Calculated properties

At the r²SCAN+rVV10 level, CuInSnSe4 (space group I-4) shows an E_form of -0.48 eV per atom.
At the r²SCAN level, Th₃Pd₂Ge₄ (space group C2/m, #12) shows an E_form of -0.92 eV per atom.
According to r²SCAN, FeCo₁₀B₃ (space group Fm3̄m, #225) has an E_form of -0.08 eV per atom.
According to r²SCAN, Hf3Pt4Sb4 (space group I-42m) has an E_form of -0.96 eV per atom.
At the r²SCAN+U level, Ca2YMn3O9 (space group Pnma) shows an E_form of -2.73 eV per atom.
At the r²SCAN level, chalcopyrite CdSnSb₂ shows an E_form of -0.09 eV per atom.
According to r²SCAN, L12 Ni₃Al has an E_form of -0.42 eV per atom. Experiment gives it a formation enthalpy of -153 kJ/mol, or -0.397 eV/atom (298 K, Knudsen effusion mass spectrometry).
According to r²SCAN, Ag₂CuPS₄ (space group I4̄, #82) has an E_form of -0.29 eV per atom.
According to r²SCAN, Na2BaMg(PO4)2 (space group P-3) has an E_form of -2.81 eV per atom.
At the r²SCAN level, HfTiN₂ (space group R3̄m, #166) shows an E_form of -1.89 eV per atom.
According to r²SCAN, Cs2PaSe3 (space group Cmcm) has an E_form of -1.59 eV per atom.
At the HSE06+D3 level, CsPrZnTe₃ (space group Cmcm, #63) shows an E_form of -1.28 eV per atom.